## α-cristobalite SiO2(101) with 4.9 single silanols per nm², band of the Si-O stretch of OH bonded to Si (the lower in wavenumber of 2 such; one mode per cell) at the reacting site after the step O-H* + SiMe2(NMe2)2 → O-SiMe(NMe2)2* + CH4, 1.6 nm² cell
rev-vdW-DF2 results
remark: such values missed their lab check in r2SCAN+rVV10; the product may have lower forms
harmonic wavenumber: 874 cm-1

## HfO2 (Pca21), Si on Hf's site next to interstitial O, charge +2, at a 3-fold site of O, C1 symmetry, local vibrational mode: the 3rd highest of 4
r²SCAN results
remark: its lab check passed, but had no case like this
harmonic wavenumber: 868 cm-1
harmonic wavenumber (³⁰Si in place of ²⁸Si at the defect's Si): 862 cm-1
harmonic wavenumber (¹⁸O in place of ¹⁶O at both of the defect's O): 864 cm-1

## 4H-SiC (P63mc), C on Si's site next to vanadium (V, which isn't a vacancy) on Si's site, 4H polytype, charge -1, C1 symmetry, local vibrational mode: the 4th highest of 5 found about its light atoms, mostly of atoms other than the defect's C, in a phonon gap
r²SCAN results
remark: its lab check passed, but had no case like this; the defect has a further local mode, which wasn't calculated
harmonic wavenumber: 670 cm-1

## Mo(110) with no preadsorbed species, band of the antisymmetric deformation of CH3 bonded to Si (2 modes per cell) at the reacting site after the step SiMe3(NMe2) → SiMe3* + NMe2*, A$_{cell}$ = 1.1 nm²
GGA-PBEsol results
remark: such values missed their lab check in r2SCAN+rVV10; the product may have lower forms
harmonic wavenumber (intensity-weighted mean): 1368 cm-1

## amorphous InGaZnO$_4$ with 6.9 OH/nm², band of the O-H stretch of hydrogen-bonded OH bonded to two Zn (one mode per cell) at the reacting site after the step O-SiH3* + H2O → O-SiH2(OH)* + H2 (earlier: SiH3(NiPr2) binds at O-H and loses NiPr2 as HNiPr2), A$_{cell}$ = 1.2 nm²
GGA-PBEsol results
remark: such values missed their lab check in r2SCAN+rVV10; one small patch, and a learned potential made the glass; the product may have lower forms
harmonic wavenumber: 3432 cm-1

## bare Ir(111), band of the umbrella of CH3 bonded to Al (one mode per cell) at the reacting site before the step Cl* + AlMe2* → AlMe2Cl (earlier: AlMe2Cl monomer dissociates at its bond to Cl), 1.0 nm² cell
r2SCAN+rVV10 results
remark: such values missed their lab check in r2SCAN+rVV10
harmonic wavenumber: 1190 cm-1
harmonic wavenumber with D in place of H: 934 cm-1

## β-Si$_3$N$_4$(0001) surface terminated with 6.0 NH$_2$ and 6.0 NH per nm², band of the antisymmetric Si-N stretch of N bonded to Hf and two Si (one mode per cell) at the reacting site after the step N-H* + N-Hf(NH2)3* → (N)2Hf(NH2)2* + NH3 (earlier: HfCl4 binds at N-H and loses Cl as HCl, then NH3 replaces the grafted group's Cl with NH2, releasing HCl (three times)), A$_{cell}$ = 1.5 nm²
rev-vdW-DF2 results
remark: such values missed their lab check in r2SCAN+rVV10; the product may have lower forms
harmonic wavenumber: 1095 cm-1

## beta-gallium(III) oxide (C2/m, No. 12), (Ti$_\text{Ga}$ + Si$_\text{Ga}$) complex, charge +1, at a 4-fold site of Ga and a 6-fold site of Ga, Cs symmetry, local vibrational mode: the 2nd highest of 4, mainly a stretch of O-Si
HSE06 at r2SCAN's lattice results
remark: its lab check passed, but had no case like this
harmonic wavenumber: 901 cm-1